Simulation summary

non-crystalline Ga-Zn oxide of metal composition Ga:Zn = 5:1, O atom (bonded to 3 Ga; 2.76 Å from the defect) (the lower in coupling of 2 such) at an O vacancy holding one H (charge -1; as H on metal; the missing O was bonded to 3 Ga; nearest metals Ga at 1.6 Å, Ga at 2.1 Å, Ga at 2.2 Å, Zn at 3.2 Å and Ga at 3.6 Å); DFT-r2SCAN (remark: such values missed their lab check; a learned potential made the glass; metals trap two of the electrons); NQCC C_Q for ¹⁷O: 5.82 MHz; quadrupolar asymmetry parameter ηQ: 0.15